DFT results

Task: estimate the HSE result for Cd4AsSe2I (I-42m).
Answer: calculated band-gap energy 1.22 eV

Q: What does HISS give for the (001) surface of FeCo2 (C2/m) (7.9 Å film)?
A: The calculated band-gap energy is 0.00 eV.

Q: What does HSE give for Cu2ZnCl4 (I-42m)?
A: The calculated band-gap energy is 3.14 eV.

Task: estimate the HSE result for the (100) surface of Ca2Cu2Sn (C2/c) (14.1 Å film).
Answer: calculated band-gap energy 0.00 eV